crystal & space group & case & functional & remark & result \\
\hline
a single Na adatom on Ni(100) & - & - & r2SCAN+rVV10 & this method missed its lab check on metal adatoms & ΔE$_{ads}$ from the free atom (negative = exothermic) -2.480 eV \\
AlCl₂(H₂O)-OAl(OH)₂(H₂O) in an aqueous medium & - & initial state, bond at the dash not yet attacked & B3LYP-D4/C-PCM & - & aluminum–oxygen separation along the bond to the leaving group 1.819 Å \\
ordered Hf$_{0.5}$Zr$_{0.5}$O$_{2}$ & Pc & C$_{O}$-Sc$_{Hf}$ complex, polar orthorhombic phase, Hf and Zr in alternate (001) planes, charge -1, on the O site with 2 Hf at 2.04 to 2.13 Å and 1 Zr at 2.17 Å, atom: O with 1 C at 1.53 Å, 1 Sc at 2.07 Å, 1 Zr at 2.11 Å and 1 Hf at 2.77 Å, 1.5 Å from the defect & HSE06 ΔSCF on r2SCAN geometries & such values missed their lab check & O 1s binding energy shift with respect to the corresponding site in the pristine bulk 0.92 eV; O 1s binding energy minus its site-averaged value in the defect-free lattice 0.68 eV \\
hexagonal GaN & - & P$_{N}$-N$_{i}$ complex, charge state 0, Cs symmetry & r2SCAN & - & N-P bond distance at the defect site 1.618 Å; net spin magnetic moment 1 μ_B \\
reaction of Nb(OH)Cl₄ with H₂O to form Nb(OH)₂Cl₃ and HCl in the gas phase & - & - & transition-state theory with Eckart tunneling on ωB97M-V//ωB97X-D3(BJ) & this method missed its lab check on rates & log10 P$_{rxn}$ (per collision, T = 100 °C, high-pressure limit) -5.4; log10 P$_{rxn}$ (per collision, T = 200 °C, high-pressure limit) -5.2; log10 P$_{rxn}$ (per collision, T = 300 °C, high-pressure limit) -5.1; log10 P$_{rxn}$ (per collision, T = 400 °C, high-pressure limit) -5.0 \\
α-cristobalite SiO$_{2}$(101) with a single-silanol density of 4.9 nm⁻² & - & band of the Si-O stretch of OH bonded to Ru and Si (one mode per cell) at the reacting site before the step O-Ru(EtCp)* + N2H4 → O-Ru(NHNH2)* + EtCpH (earlier: Ru(EtCp)(dmpd) binds at O-H and loses dmpd as Hdmpd; dmpd = 2,4-dimethylpentadienyl), cell covering 1.6 square nanometres & PBEsol & not checked against measurements; another conformer than in r2SCAN+rVV10; rough, from few k-points & total in-plane IR intensity per cell (both components added) 180 km/mol \\
Al at the Ru(0001)/bilayer graphene coincidence interface & - & substituting for Ru 1.2 Å from the interface plane, one solute atom per 0.82 nm², matched at 13:16 surface cells, rotated by 13.9°, graphene strained by -1% and -1% & r2SCAN+rVV10 & not checked against measurements; an idealized interface, with no sites tried inside the graphene & impurity segregation energy with respect to the substitutional position in bulk Ru (negative = attractive) -0.78 eV \\
aqueous cleavage of the Ge-Si bond of Ge(OH)2-Si on an edge of a ten-atom cage cut from silicon and capped with H, as on a (100) face, with Si elsewhere (a cluster model of SiGe) by F⁻ & - & 3 added explicit waters, c(etchant) = 1 mol/L, along the associative path & r2SCAN-D4/SMD//B3LYP-D4 & this method missed its lab check; the change with temperature is unreliable; ωB97M-V's barriers for Ge and SiGe are far above those from measured etch rates & per-bond log10 TST rate (rate in s⁻¹) for 1 M etchant at T = 80 °C -3.3 \\
amorphous In-Zn oxide (In:Zn = 1:3) & - & O atom (neighbours Zn at 1.94 Å (which has 4 O), Zn at 2.00 Å (3 O), Zn at 2.00 Å (4 O), Zn at 2.13 Å (4 O); 2.59 Å from the defect) at an O vacancy (charge 0; the missing O was bonded to 4 Zn; nearest metals Zn at 1.6 Å, Zn at 1.8 Å, Zn at 1.9 Å, Zn at 2.1 Å and Zn at 3.5 Å), 1 eV broadening, energy scale calibrated to ZnO's measured peak & r2SCAN with half a core hole & not checked against measurements; a learned potential made the glass & O K-edge XAS peak cross-section (1st of 4 peaks) 1.06 Mb; O K-edge XAS intensity at the top of peak 2 of 4 (as a cross section) 0.86 Mb; O K-edge XANES peak cross-section (peak 3 of 4) 0.67 Mb; O K-edge absorption cross section at the 4th of 4 peaks 0.42 Mb \\
amorphous In-Ga-Zn oxide (In:Ga:Zn = 2:1:2) & - & In atom (bonded to 5 O; 3.71 Å from the defect) at an O vacancy (charge +2; the missing O was bonded to 3 In; nearest metals In at 2.3 Å, In at 2.4 Å, In at 2.5 Å, Zn at 3.2 Å and In at 3.4 Å) & HSE06 on r2SCAN geometries & such values missed their lab check, which had only other elements; a learned potential made the glass; includes a lasting rearrangement of the glass & ¹¹⁵In quadrupole coupling C_Q (eQV_zz/h) -163 MHz \\
ScN & Fm-3m & tensile axis ∥ [111], all other σ$_{ij}$ = 0 & PBEsol & not checked against measurements; in r2SCAN an instability sets in before the peak & critical engineering strain ε$_{c}$ at peak tensile stress 37.5 % \\
pristine (110) face of RuO$_{2}$ & - & ordered monolayer of the thiol C18H38S (R-SH → RS* + H*, R = octadecyl, H* on a surface anion), coverage 2.55 molecules nm⁻², 1 per surface cell & rev-vdW-DF2 & r2SCAN+rVV10's magnetism here may be an artefact; without spin, though the layer may be magnetic & number of gauche defects in the chains 0 per cell; avg. no. of bonds to substrate 1 per molecule; bond length between the molecule's anchoring S atom and the substrate Ru 2.33 Å \\
hexagonal BN & - & B$_{N}$-Be$_{B}$ complex, at the measured lattice, charge 0, spin 1/2, about Cs symmetry, nucleus: N with 3 B at 1.45 to 1.47 Å, 2.51 Å from the atom with the most spin, mean of 2 alike & r2SCAN on HSE06 geometries & the sign means little, as η is near 1 & e²Qq/h (¹⁴N) 0.22 MHz \\
an O vacancy with added S near the interface of amorphous SiO2 on amorphous InGaZnO4 & - & 0.7 Å into the amorphous InGaZnO4 from interface 2 & r2SCAN & one site in one model; a lower structure may be missing; not checked against measurements & ΔE$_{pass}$ vs. orthorhombic S$_{8}$ (exothermic < 0), E$_{F}$ at midgap of a-InGaZnO$_{4}$ 0.79 eV; E$_{pass}$ for H$_{2}$S passivation with H$_{2}$ evolution, negative if exothermic, E$_{F}$ = midgap of amorphous InGaZnO$_{4}$ 1.07 eV \\
2H-stacked WS$_{2}$ (P63/mmc) in which iron substitutes for 4.17% of the tungsten atoms (impurity density 7.7×10²⁰ cm⁻³) & - & bulk layered compound, periodically repeated neutral dopant, undoped r2SCAN+rVV10 lattice parameters, site symmetry -6m2, scalar-relativistic & LAK on r2SCAN+rVV10 geometries & not checked against measurements; another form is close in energy, and other methods may prefer it; the valence band edge is ill-defined & calculated mean position of the second-lowest majority-spin-channel impurity band within the gap with respect to the valence-band top 0.69 eV; calculated lower band edge of the next-to-lowest majority-spin impurity band in the gap, above E$_{V}$ 0.59 eV; calculated upper band edge of the second-lowest majority-spin defect band in the gap, relative to the valence band top 0.74 eV; occupation fraction of the 2nd-lowest majority-spin gap-state band 0.0 %; fraction of the second-lowest majority-spin impurity band in the gap localized on Fe 5 %; contribution of the neighbors of Fe to the second-lowest majority-spin impurity band in the gap 13 % \\
orthorhombic (oIII, Pca2_1) HfO$_{2}$ with 1.56% of its oxygen sites left vacant without charge compensation & - & (001) film, 0% biaxial strain, Hf$_{32}$O$_{63}$ supercell, uniform polarization reversal via the tetragonal phase & LDA & not checked against measurements & barrier height for polarization switching 81.6 meV per formula unit; reaction energy of polarization switching, E$_{final}$ − E$_{initial}$, without dopant rearrangement 0.1 meV per formula unit; spontaneous polarisation along c, taken as half the switched charge 57.6 μC/cm2 \\
Ge$_{3}$N$_{4}$ & P6$_{3}$/m & β-Si$_{3}$N$_{4}$ structure, (01-10)[0001] shear, other stress components relaxed & r2SCAN & - & shortest interatomic distance d(Ge–N) at the highest stress for pairs that were neighbours before straining 1.82 Å; maximum Ge–N bond length at peak stress (bonds as defined in the unstrained crystal) 1.89 Å \\
H$_{2}$ adsorbed on Cl-precovered (8.9 nm⁻²) Si-terminated Mo$_{3}$Si(110) & - & 1.35 nm² of surface per periodic cell & optB88-vdW//rev-vdW-DF2 & the same calculation in rev-vdW-DF2 missed its lab check on clean surfaces; it binds differently on the clean surface & coverage-induced change in adsorption energy from the clean surface (positive if weaker) 0.25 eV \\
one adsorbed Mn atom on an Ir(110) substrate & - & - & r2SCAN+rVV10 & this method missed its lab check on barriers; the program warned about an electronic state; the slab's magnetism may be an artefact & lowest hopping diffusion barrier 0.434 eV \\
otherwise clean AlN(10-10) & - & reaction NH2* + H* → NH* + H2(g) (elimination from an adsorbed fragment; the group's H leaves with the other site's H) at two bonded surface atoms (Al-NH2 and N-H), 1.23 nm² cell & transition-state theory on RPBE//r2SCAN+rVV10 & not checked against measurements; a structure isn't fully relaxed; the surface rearranged as it relaxed & log10(k/s⁻¹) from the start of the reaction path at 1100 °C -4.8; log10(k/s⁻¹) from the start of the reaction path at 1350 °C -1.9; log10(k/s⁻¹) from the start of the reaction path at 1600 °C 0.3 \\
sapphire (Al$_{2}$O$_{3}$) & - & Ca$_{Al}$-Vac$_{O}$ complex, charge 0, spin 1/2, about C1 symmetry, nucleus: Al with 5 O at 1.80 to 1.97 Å, 2.91 Å from the atom with the most spin & PBEsol on HSE06 geometries & the isotropic part lacks core polarization & ²⁷Al Fermi contact coupling A$_{iso}$ 93.2 MHz; ²⁷Al dipolar hyperfine coupling b (A$_{∥}$ = a$_{iso}$ + 2b) 10.3 MHz \\
Ta(CH$_{3}$)Cl$_{2}$* + NH$_{2}$* formation from Ta(CH$_{3}$)(NH$_{2}$)Cl$_{2}$* on the (10-11) plane of ε-TaN with a terminating N layer & - & - & RPBE//rev-vdW-DF2 & this method puts whole depositions too far uphill & energy of reaction with all species adsorbed separately -0.73 eV \\
amorphous indium-zinc oxide (5:1 In:Zn) & - & Zn atom (bonded to 5 O; to 4 O without the defect; 3.47 Å from the defect) at interstitial H (charge -1; as a hydroxyl; nearest metals In at 2.6 Å, In at 2.7 Å, In at 2.7 Å, In at 3.0 Å and In at 3.1 Å) & HSE06 on r2SCAN geometries & such values missed their lab check; a learned potential made the glass; it may ionize in a larger cell; metals trap two of the electrons, and in HSE06 such forms are almost never as stable as charge +1; includes a lasting rearrangement of the glass & ⁶⁷Zn NQCC (C_Q) 24.1 MHz \\
the gas-phase protolysis RuCp2 + HBr → RuCpBr + CpH & - & - & ωB97X-D3(BJ) & - & molar reaction entropy Δ$_{r}$S at T = 298 K and p = 1 bar 80.0 J/(mol K); ZPE correction to ΔH$_{rxn}$ 6.4 kJ mol⁻¹ \\